Computed values

We ran PBEsol ΔSCF on r2SCAN+rVV10 geometries on an S atom (bonded to H and C, and to Si of the surface) of intact adsorbed BuSH on clean Si(100)-p(2×2) surface with asymmetric dimers (coverage 0.85 per nm²) (remark: its lab check passed, but had no case like this) and found that its S 2p3/2 core-level binding energy (CLBE, from the surface's pre-adsorption vacuum level, aligned to one measured peak) is 169.25 eV.